Computed values

- Au1 Pt1 W1 [P4/nmm, No. 129], (1 0 0)-oriented surface, 4.2-Å-thick slab: DFT-HSE06 E_vac − EF 4.81 eV
- Mo2 Nb1 S10 W2, neutral missing sulfur atom (next to 2 Mo and 1 Nb) in a sheet, 30-atom supercell: DFT-r2SCAN E_vac − EF 5.74 eV
- Au4 Ga2 In1 [R-3m, No. 166], (10-11)-oriented surface, 10.9-Å-thick slab: HISS E_vac − EF 4.51 eV
- Cu1 Mg1 Pd1 Zr1 [F-43m, No. 216], (1 1 0)-oriented surface, 6.8-Å-thick slab: DFT-HSE06 E_vac − EF 3.69 eV
- Pd2 Sc3 Zn3 [P-62m, No. 189], (10-10)-oriented surface, 6.0-Å-thick slab: r²SCAN+D3(BJ) E_vac − EF 3.46 eV
- F6 Hg2 Tl1 W1 [Immm, No. 71], (0 1 0)-oriented surface, 7.8-Å-thick slab: HISS E_vac − EF 4.38 eV
- As1 Ni2 Sn1 [Pmmn, No. 59], (0 0 1)-oriented surface, 19.5-Å-thick slab: mBEEF E_vac − EF 4.63 eV
- BiO₂ (bismuth dioxide) [C2/c, No. 15], (0 0 1)-oriented surface, 6.6-Å-thick slab: DFT-r2SCAN E_vac − EF 5.33 eV
- BaAuSn, (11-20) film, about 12 Å thick: TM E_vac − EF 3.49 eV
- Pd8SnAs2 [P-1], (100) surface, 4.5 Å film: DFT-PBEsol E_vac − EF 4.76 eV
- Mn1 Pd8 V2, (100) film, approximately 13 Å thick, indexed in the ordered unit cell, with Au on the outermost Pd sites: DFT-PBEsol (remark: doubtful) E_vac − EF 4.25 eV
- Ge1 Ni3 Pd2 Si3 [Amm2, No. 38], (0 1 0)-oriented surface, 5.4-Å-thick slab: DFT-HSE06 E_vac − EF 4.81 eV
- La6 Ni1 Sn2 [Fm-3m, No. 225], (1 1 1)-oriented surface, 17.6-Å-thick slab: r²SCAN+rVV10 E_vac − EF 2.83 eV
- YAuCuIn [F-43m], (110) surface, 7.1 Å film: r²SCAN+SOC E_vac − EF 3.82 eV
- Mg1 N2 Ta1 [I4₁/amd, No. 141], (1 0 1)-oriented surface, 3.8-Å-thick slab: MS-B86bl E_vac − EF 2.93 eV
- Bi1 Ni1 Te1 [Pmn2₁, No. 31], (1 1 0)-oriented surface, 12.7-Å-thick slab: DFT-PBEsol E_vac − EF 4.44 eV